Calculated properties

SrCrO4 [P21/c], (001) surface, 10.3 Å film by DFT-PBE (remark: doubtful) → IP 7.36 eV
scheelite-type RbTcO<sub>4</sub> [No. 88], (001) facet, film thickness 13.1 Å by DFT (LDA) → IP 7.78 eV
HfZrS<sub>3</sub>Te, nanosheet by DFT-PBEsol (remark: doubtful) → IP 5.04 eV
quartz-type GeO<sub>2</sub>, (0001) facet, film thickness 7.6 Å by DFT-PBEsol → IP 8.24 eV
alumotantite (AlTaO<sub>4</sub>), (010) facet, film thickness 16.9 Å by HSE06@PBE → IP 8.35 eV
monoclinic Sn<sub>2</sub>S<sub>3</sub>Se [No. 8], nanosheet, 2-layer slab by r2SCAN+D3(BJ) (remark: doubtful) → IP 6.76 eV
Y<sub>2</sub>O<sub>3</sub>, film, in (0001) orientation,, approx. thickness 10 Å, Ga instead of the outermost Y by HSE06@PBE → IP 7.64 eV
ScIn2GaO6 [P-6m2], (11-20) surface, 6.9 Å film by DFT-PBE → IP 5.72 eV
MoO2Br2 [Cc], sheet, 1 layer by vdW-DF2 → IP 6.81 eV
SnS<sub>2</sub>, nanosheet by DFT-PBEsol → IP 6.73 eV
BiSbTe3 [P21/m], sheet, 1 layer by r2SCAN+D3(BJ) → IP 5.27 eV
B2 KCl [Pm-3m], (110) surface, 15.9 Å film by DFT-PBEsol → IP 5.56 eV; vs observed: KCl (Fm-3m): ionisation energy 8.72 eV (photoelectric threshold)
rhombohedral ZnSiP<sub>2</sub> [No. 160], (11-20) facet, film thickness 3.8 Å by DFT-PBEsol → IP 5.87 eV
orthorhombic Ge<sub>5</sub>Si [No. 44], (010) facet, slab thickness 6.0 Å, H-passivated by DFT-PBE → IP 4.75 eV
Mg2Zn3S5 [R3m], (11-20) surface, 5.8 Å film by DFT-PBEsol → IP 6.07 eV
InGaAlAs<sub>3</sub>, film, in (11-20) orientation,, slab thickness of about 8 Å, surface indexed in the ordered cell by DFT-PBE → IP 4.97 eV
insoluble anhydrite (CaSO<sub>4</sub>), (100) facet, film thickness 3.5 Å by LAK → IP 7.50 eV
Ge-IV, (110) facet, slab thickness 4.9 Å, H-passivated by DFT-PBE → IP 4.80 eV
monoclinic In<sub>2</sub>TeSe [No. 8], nanosheet, 2-layer slab by vdW-DF-cx (remark: doubtful) → IP 5.12 eV
orthorhombic Cd<sub>2</sub>Hg<sub>2</sub>ZnS<sub>5</sub> [No. 44], (100) facet, film thickness 4.1 Å by revPBE+D3 → IP 5.70 eV
In5NP3As [Imm2], (010) surface, 4.1 Å film by DFT-HSE06 → IP 5.37 eV
orthorhombic BN [No. 42], nanosheet, 5-layer slab by PBE0@PBE → IP 6.87 eV
TiSnS4 [Imma], (110) surface, 5.0 Å film by DFT (LDA) → IP 6.06 eV
rhombohedral PbCdSSe [No. 160], (11-20) facet, film thickness 4.1 Å by vdW-DF-cx → IP 5.06 eV
cubic CaCl<sub>2</sub> [No. 225], (110) facet, film thickness 9.4 Å by rev-vdW-DF2 → IP 6.39 eV
GaAs, (110) facet, film thickness 22.0 Å by DFT-r2SCAN → IP 5.14 eV; vs observed: ionisation energy 5.5 eV (zinc blende, single crystal, (110) face, cleaved in UHV)
orthorhombic Ta<sub>2</sub>O<sub>5</sub> [No. 59], (010) facet, film thickness 19.5 Å by DFT (LDA) → IP 5.78 eV
InTe [P-6m2], sheet, 2 layers by HSE06@PBE → IP 5.29 eV
orthorhombic TiSiO<sub>4</sub> [No. 65], (100) facet, film thickness 12.6 Å by HSEsol → IP 8.85 eV
Al<sub>2</sub>SeS, neutral aluminum-on-selenium antisite (Al<sub>Se</sub>) in a sheet, 36-atom host supercell by HSE03 (remark: doubtful) → IP 4.85 eV
rhombohedral AgBiS<sub>2</sub> [No. 166], (11-20) facet, film thickness 4.0 Å by DFT-PBEsol → IP 4.74 eV
orthorhombic Sc<sub>5</sub>InN<sub>6</sub> [No. 65], (010) facet, film thickness 20.5 Å by DFT-PBE → IP 3.92 eV